Computed values

| Compound | System | Theory | Remark | Result |
|---|---|---|---|---|
| amorphous HfO2 with 6.7 OH per nm² | reaction O-H* + TiCl4 → O-TiCl3* + HCl, 1.19 nm² cell | HSE06-D3(BJ)//r2SCAN+rVV10 | r2SCAN+rVV10 missed its lab check on barriers; one patch of a glass that a learned potential made | energy of the transition state with respect to the separated reactants -1.55 eV |
| TiN(100) (clean surface) | reaction [C4H7O]* + Mo(cht)(CO)3 → [C4H7O]Mo(cht)(CO)2* + CO (Mo(cht)(CO)3 = tricarbonyl(cycloheptatriene)molybdenum) at a full inhibitor layer of butanal (bound by butanal → C4H7O* + ½ H2; 5.6 per nm²), in-plane cell area 1.78 nm² | rev-vdW-DF2//r2SCAN+rVV10 | not checked against measurements; a spectator ligand has slipped on or left its metal | energy of the transition state with respect to the separated reactants 2.80 eV; energy change of reaction from isolated reactants to adsorbed products 2.28 eV; reaction energy to the fully separated products, referenced to the separated reactants 2.33 eV |
| a-Ta2O5 with an OH site density of 4.7 sites/nm² | reaction [C5H7O2]* + Ru(EtCp)2 → EtCp* + [C5H7O2]Ru(EtCp)* (Ru(EtCp)2 = bis(ethylcyclopentadienyl)ruthenium) at a full inhibitor layer of acetylacetone (enol) (bound by Hacac + OH* → C5H7O2* + H2O; 3.1 per nm²), in-plane cell area 1.27 nm² | r2SCAN+rVV10 | not checked against measurements; a higher saddle may lie on the way; from a constrained structure, not a true saddle; one patch of a glass that a learned potential made; the constraint may raise the top; the slab has a lower form | energy of the transition state with respect to the separated reactants 3.40 eV |
| clean ruthenium (0001) surface | reaction [C2H5S]* + HfCl4 → Cl* + [C2H5S]HfCl3 at a full inhibitor layer of ethanethiol (bound by EtSH → C2H5S* + ½ H2; 6.3 per nm²), in-plane cell area 1.57 nm² | rev-vdW-DF2//r2SCAN+rVV10 | not checked against measurements; from a constrained structure, not a true saddle | energy of the transition state with respect to the separated reactants 1.55 eV; activation energy from the adsorbed state 1.83 eV |
| low-k organosilicate glass (SiCOH) with a 1:1 CH3:Si ratio (Si22C22O33H66 supercell) | reaction Si-CH3 + H2O → Si-OH + CH4 of one molecule with one Si-CH3 bond, attack on Si bonded to 3 O and 1 C, cleaving one 1.84 Å bond to C that carries 3 H and 1 Si, at 111°, 111° and 112° to that bond, site chosen for low TS energy | r2SCAN+rVV10 | barely checked against measurements; the glass is a bond-switching model; probably about 0.2 eV too low, to judge by coupled cluster on molecules | E_TS (vs. free gas + empty glass) 1.48 eV; ΔE‡ relative to the molecule's lowest minimum beside the bond 1.92 eV |
| amorphous Al2O3 with 7.2 OH per nm² | reaction Mo(cht)(CO)3 → Mo(cht)(CO)2* + CO (Mo(cht)(CO)3 = tricarbonyl(cycloheptatriene)molybdenum) at a full inhibitor layer of (dimethylamino)trimethylsilane (bound by SiMe3(NMe2) + H* → SiC3H9* + C2H7N; 2.7 per nm²), 1.11 nm² cell | rev-vdW-DF2//r2SCAN+rVV10 | not checked against measurements; a spectator ligand has slipped on or left its metal; one patch of a glass that a learned potential made; the slab has a lower form | energy of the transition state with respect to the separated reactants 1.82 eV; activation energy from the adsorbed state 2.53 eV; increase in TS energy caused by the inhibitor, relative to the uninhibited surface, each at its best site 1.39 eV; energy change of reaction from isolated reactants to adsorbed products 1.44 eV; reaction energy to the fully separated products, referenced to the separated reactants 1.45 eV |
| hydroxylated monoclinic ZrO2(-111), with 4.5 bridging OH per nm² | reaction O-H* + HfI4 → O-HfI3* + HI, 1.33 nm² cell | optB88-vdW//r2SCAN+rVV10 | r2SCAN+rVV10 missed its lab check on barriers; a lower path may exist; other bonds change too | energy of the transition state with respect to the separated reactants -1.84 eV |
| a-SiO2 with an OH site density of 4.1 sites/nm² | reaction O-H* + HfI4 → O-HfI3* + HI at a full inhibitor layer of (dimethylamino)trimethylsilane (bound by SiMe3(NMe2) + H* → SiC3H9* + C2H7N; 2.8 per nm²), less one molecule per cell,, in-plane cell area 1.45 nm² | HSE06-D3(BJ)//r2SCAN+rVV10 | not checked against measurements; one patch of a glass that a learned potential made; the slab has a lower form | energy of the transition state with respect to the separated reactants -0.28 eV; activation energy from the adsorbed state 0.74 eV; increase in TS energy caused by the inhibitor, relative to the uninhibited surface, each at its best site 0.66 eV; energy change of reaction from isolated reactants to adsorbed products -0.68 eV; reaction energy to the fully separated products, referenced to the separated reactants -0.22 eV |
| bare W(110) | reaction HfCp(NMe2)3 → Hf(C5H5)(NMe2)2* + NMe2* (HfCp(NMe2)3 = (cyclopentadienyl)tris(dimethylamido)hafnium) at a full inhibitor layer of butyl(dimethylamino)dimethylsilane (bound by SiMe2(nBu)(NMe2) → SiC8H20N* + ½ H2; 2.0 per nm²), less one molecule per cell,, 1.48 nm² cell | r2SCAN+rVV10 | not checked against measurements; from a constrained structure, not a true saddle; the top may be a constrained point on the way into the layer | energy of the transition state with respect to the separated reactants -0.32 eV; activation energy from the adsorbed state 0.66 eV; increase in TS energy caused by the inhibitor, relative to the uninhibited surface, each at its best site 2.65 eV |
| clean molybdenum (110) surface | reaction Mo(NtBu)2(NMe2)2 → Mo(NtBu)(NMe2)2* + NtBu* (Mo(NtBu)2(NMe2)2 = bis(tert-butylimido)bis(dimethylamido)molybdenum) at a full inhibitor layer of butylphosphonic acid (bound by BuPO3H2 → PC4H10O3* + ½ H2; 5.9 per nm²), less one molecule per cell,, in-plane cell area 1.54 nm² | r2SCAN+rVV10 | not checked against measurements; a structure isn't fully relaxed; a surface atom is drawn up, over an unknown barrier; from a constrained structure, not a true saddle; its electronic state is in doubt; the reference layer relaxed to a lower form | energy of the transition state with respect to the separated reactants 7.10 eV; activation energy from the adsorbed state 7.78 eV; increase in TS energy caused by the inhibitor, relative to the uninhibited surface, each at its best site 11.93 eV |
| silicon-rich hydrogenated amorphous silicon nitride (SiN:H) with 13% H (modelled as Si52N56H16) | reaction Si-N + NH3 → Si-NH2 + H-N of one molecule with one Si-N bond, at one 1.75 Å bond picked as typical, with the attacked Si bonded to 4 N, and the leaving N to 3 Si at angles of 118° and 127° to the bond | PBE0-D3(BJ) on r2SCAN+rVV10 geometries | barely checked against measurements; the glass is a bond-switching model; probably about 0.2 eV too low, to judge by coupled cluster on molecules; the attacked bond doesn't fully break; a higher saddle may lie on the way | E_TS (vs. free gas + empty glass) 2.49 eV; ΔE‡ relative to the molecule's lowest minimum beside the bond 3.11 eV |
| amorphous silicon oxycarbide with 9% C and no H (modelled as Si42C10O64) | reaction Si-C + NH3 → Si-NH2 + H-C of one molecule with one Si-C bond, at one 1.97 Å bond picked as typical, with the attacked Si bonded to 3 O and 1 C, and the leaving C to 4 Si at angles of 100°, 110° and 111° to the bond | r2SCAN+rVV10 | barely checked against measurements; the glass is a bond-switching model; probably about 0.2 eV too low, to judge by coupled cluster on molecules | E_TS (vs. free gas + empty glass) 3.33 eV |
| Cu2O(100) with a bridging OH density of 5.6 nm⁻², as a model of the native oxide on Cu | reaction O-H* + MoCl5 → O-MoCl4* + HCl at a full inhibitor layer of butanethiol (bound by BuSH + OH* → C4H9S* + H2O; 5.6 per nm²), less one molecule per cell,, in-plane cell area 1.43 nm² | rev-vdW-DF2//r2SCAN+rVV10 | not checked against measurements | energy of the transition state with respect to the separated reactants 0.08 eV; activation energy from the adsorbed state 1.01 eV; increase in TS energy caused by the inhibitor, relative to the uninhibited surface, each at its best site 1.57 eV; energy change of reaction from isolated reactants to adsorbed products -0.25 eV; reaction energy to the fully separated products, referenced to the separated reactants -0.49 eV |
| OSG network (SiCOH) of composition Si32C16O48H32 whose bridging units are 25% CH2 | reaction Si-O + H2 → Si-H + H-O of one molecule with one Si-O bond, lowest value found among bonds of this type | r2SCAN on r2SCAN+rVV10 geometries | barely checked against measurements; the glass is a bond-switching model; probably about 0.2 eV too low, to judge by coupled cluster on molecules | E_TS (vs. free gas + empty glass) 2.26 eV |
| amorphous Si3N4 film surface with NH2 and NH site densities of 4.3 and 4.3 nm⁻², respectively | reaction Ru(PhEt)(Et-chd) → Ru(PhEt)* + Et-chd (Ru(PhEt)(Et-chd) = (1-ethyl-1,4-cyclohexadiene)(ethylbenzene)ruthenium) at a full inhibitor layer of acetic acid (bound by AcOH + NH2* → C2H3O2* + NH3; 4.3 per nm²), less one molecule per cell,, in-plane cell area 1.16 nm² | rev-vdW-DF2//r2SCAN+rVV10 | not checked against measurements; from a constrained structure, not a true saddle; its edge-sharing tetrahedra may be unusually reactive; one patch of a glass that a learned potential made; the slab has a lower form | energy of the transition state with respect to the separated reactants 1.15 eV; increase in TS energy caused by the inhibitor, relative to the uninhibited surface, each at its best site -0.35 eV |
| amorphous Hf2Si2O5N2 | reaction Si-O + H2O → Si-OH + H-O of one molecule with one Si-O bond, at one 1.59 Å bond picked as typical, with the attacked Si bonded to 3 O and 1 N, and the leaving O to 2 Si at an angle of 171° to the bond | r2SCAN on r2SCAN+rVV10 geometries | barely checked against measurements; a learned potential made the glass; other bonds change too; probably about 0.2 eV too low, to judge by coupled cluster on molecules; the search is unsure in glasses with a metal; the highest of 2 saddles; the attacked bond doesn't fully break; a higher saddle may lie on the way | E_TS (vs. free gas + empty glass) 1.26 eV |
| Mo native oxide, modeled as a-MoO3 with 4.1 OH/nm² | reaction O-[C6H11]* + HfCl4 → O-HfCl3* + [C6H11]Cl at a full inhibitor layer of 3-hexyne (bound by hexyne + H* → C6H11*; 2.7 per nm²), less one molecule per cell,, in-plane cell area 1.46 nm² | optB88-vdW//r2SCAN+rVV10 | not checked against measurements; a structure isn't fully relaxed; from a constrained structure, not a true saddle; one patch of a glass that a learned potential made | energy of the transition state with respect to the separated reactants 0.76 eV; activation energy from the adsorbed state 1.88 eV |
| Si30C10O55H30 supercell representing OSG (SiCOH) with 1 terminal methyl per 3 Si | reaction Si-O + H2 → Si-H + H-O of one molecule with one Si-O bond, one typical bond, r = 1.6 Å, θ(Si–O–Si) = 164°, nearest neighbors of attacked Si: 4 O, of leaving O: 2 Si | rev-vdW-DF2 on r2SCAN+rVV10 geometries | barely checked against measurements; the glass is a bond-switching model; probably about 0.2 eV too low, to judge by coupled cluster on molecules | E_TS (vs. free gas + empty glass) 2.58 eV; ΔE‡ relative to the molecule's lowest minimum beside the bond 2.63 eV |
| clean copper (111) surface | reaction SiH3(NiPr2) → C6H16NSi* + H* (by C-H scission; SiH3(NiPr2) = (diisopropylamino)silane) at a full inhibitor layer of butanethiol (bound by BuSH → C4H9S* + ½ H2; 6.1 per nm²), less one molecule per cell,, in-plane cell area 1.48 nm² | rev-vdW-DF2//r2SCAN+rVV10 | not checked against measurements | energy of the transition state with respect to the separated reactants 2.50 eV; activation energy from the adsorbed state 2.97 eV; increase in TS energy caused by the inhibitor, relative to the uninhibited surface, each at its best site 2.16 eV |
| hydrogenated amorphous silicon carbonitride (SiCN:H) with 21% H (modelled as Si46N32C26H28) | reaction Si-C + NH3 → Si-NH2 + H-C of one molecule with one Si-C bond, at one 1.96 Å bond picked for a low transition state, with the attacked Si bonded to 1 H and 3 C, and the leaving C to 4 Si at angles of 87°, 99° and 117° to the bond | rev-vdW-DF2 on r2SCAN+rVV10 geometries | barely checked against measurements; the glass is a bond-switching model; other bonds change too; this glass's gap and easiest reactions may be those of defects; probably about 0.2 eV too low, to judge by coupled cluster on molecules; the highest of 2 saddles | E_TS (vs. free gas + empty glass) 0.42 eV; ΔE‡ relative to the molecule's lowest minimum beside the bond 0.68 eV |